First-principles data

When Ni5Cu7 [P3m1, no. 156] is calculated with SevenNet-0 (machine-learned potential), the formation energy from the elements is 0.03 eV atom⁻¹.
We ran PET-MAD-S 1.6 (machine-learned potential) on Ba2Mg2AsPH2 [P31m] and found that its formation energy from the elements is -0.97 eV atom⁻¹.
Measurements on NaHS (R-3m) find a formation enthalpy of -0.81957 eV/atom (298 K). When NaHS [R3m] is calculated with HSE, the formation energy from the elements is -0.75 eV atom⁻¹.
We ran GGA-PBEsol on ordered MnAlSi0.5Ge0.5 [Imma, no. 74] and found that its formation energy from the elements is -0.30 eV atom⁻¹.
We ran vdW-DF-C09 on Y2HfO5 [Cmcm, no. 63] (remark: doubtful: it includes the strain energy of another functional's geometry) and found that its formation energy from the elements is -3.80 eV atom⁻¹.
We ran MACE-MPA-0 (machine-learned potential) on SnZnGe2O6 [C2/c, no. 15] and found that its formation energy from the elements is -1.65 eV atom⁻¹.
When Hf2Co2In [P4/mbm, no. 127] is calculated with r²SCAN, the formation energy from the elements is -0.28 eV atom⁻¹.
We ran GGA-PBEsol on Ti6Ni2N [C2/m] and found that its formation energy from the elements is -0.68 eV atom⁻¹.
We ran GGA-PBEsol on BaSrIrO4 [Cmcm, no. 63] and found that its formation energy from the elements is -2.02 eV atom⁻¹.
We ran r²SCAN on SrRhCoAs2 [I-4m2, no. 119] (remark: doubtful: it includes the strain energy of another functional's geometry) and found that its formation energy from the elements is -0.72 eV atom⁻¹.
When ordered GaSe0.625S0.375 [P3m1, no. 156] is calculated with rev-vdW-DF2, the formation energy from the elements is -0.62 eV atom⁻¹.
We ran r²SCAN on CaPb2SnTeS3 [Pm, no. 6] and found that its formation energy from the elements is -0.96 eV atom⁻¹.
We ran HSE on LaTaSi3 [P63/mmc, no. 194] (remark: doubtful: it includes the strain energy of another functional's geometry) and found that its formation energy from the elements is -0.67 eV atom⁻¹.
When KNa2VSe4 [I-42m] is calculated with GGA-PBEsol, the formation energy from the elements is -0.89 eV atom⁻¹.
When La3LuAl4O12 [Im-3m] is calculated with r²SCAN+rVV10 (remark: doubtful: it includes the strain energy of another functional's geometry), the formation energy from the elements is -3.70 eV atom⁻¹.
We ran PET-OMat-S+D3(BJ) (machine-learned potential) on a two-dimensional crystal of WMo2S4Te2 [Cm, no. 8] (number of layers: 1) and found that its formation energy from the elements is -0.63 eV atom⁻¹.
We ran GAM on VNbO4 [C2/m, no. 12] (remark: doubtful: it includes the strain energy of another functional's geometry) and found that its formation energy from the elements is -2.13 eV atom⁻¹.
When BaMgGe [Pnma, no. 62] is calculated with mBEEF, the formation energy from the elements is -0.53 eV atom⁻¹.
When TiTaNi2Si4 [Pmm2, no. 25] is calculated with GGA-PBEsol, the formation energy from the elements is -0.48 eV atom⁻¹.
Experimentally, SnS (Pnma) has a formation enthalpy of -100 kJ/mol (298 K). We ran r²SCAN on SnS [Cmc21, no. 36] (remark: doubtful: it includes the strain energy of another functional's geometry) and found that its formation energy from the elements is -0.50 eV atom⁻¹.
We ran HSE on Be3Zn4Te7 [R3m, no. 160] (remark: doubtful: it includes the strain energy of another functional's geometry) and found that its formation energy from the elements is -0.53 eV atom⁻¹.
We ran HSE on Y6In3O2 [I4/mmm, no. 139] (remark: doubtful: it includes the strain energy of another functional's geometry) and found that its formation energy from the elements is -1.43 eV atom⁻¹.
When ordered Zr2FePtSb0.5As1.5 [C2, no. 5] is calculated with MACE-MPA-0 (machine-learned potential), the formation energy from the elements is -0.74 eV atom⁻¹.
We ran r²SCAN on Sc4PSeS2 [Imma, no. 74] and found that its formation energy from the elements is -1.96 eV atom⁻¹.
When Mg3PdAl3Ge2 [P-62m, no. 189] is calculated with r²SCAN, the formation energy from the elements is -0.38 eV atom⁻¹.
When SbP5 [P21/m] is calculated with SG4 (remark: doubtful: it includes the strain energy of another functional's geometry), the formation energy from the elements is 0.11 eV atom⁻¹.
When Pd4Au3Sn2 [C2/m, no. 12] is calculated with WC (remark: doubtful: it includes the strain energy of another functional's geometry), the formation energy from the elements is -0.32 eV atom⁻¹.
When AgCuAlInTe4 [I-4, no. 82] is calculated with GGA-PBEsol, the formation energy from the elements is -0.25 eV atom⁻¹.
We ran HSE on Ba2ZnAsSb [P21/m, no. 11] and found that its formation energy from the elements is -1.05 eV atom⁻¹.
We ran PET-OMat-S (machine-learned potential) on SnC6Si [I-4] and found that its formation energy from the elements is 0.74 eV atom⁻¹.
We ran r²SCAN on Rb2ThAg2Se4 [C2/m, no. 12] and found that its formation energy from the elements is -1.32 eV atom⁻¹.
When LiAgUF8 [I-4m2, no. 119] is calculated with HSE, the formation energy from the elements is -2.89 eV atom⁻¹.